First-principles data

compound; case; method; remark; internuclear distance of the silicon-silicon bond [Å]; smallest r(Si–O) to the adsorbed species [Å]; longest Si–O bond length to the adsorbate [Å]; Si–Ru bond length to the adsorbate [Å]
Si(111) with a full monolayer of H, one bound to each top Si atom; "surface Si atom (bonded to 2 Si, and to 2 O and Ru of the adsorbate; 0.1 Å above the adsorbate-free surface's top heavy atom; one of 2 alike) beside reacted RuO4 (split into Ru (on Si), 2 × OH (with H from the slab, on Si) and 2 × O (on Si)), coverage = 0.87/nm2"; r2SCAN+rVV10; other products may be lower; 2.27; 1.69; 1.72; 2.39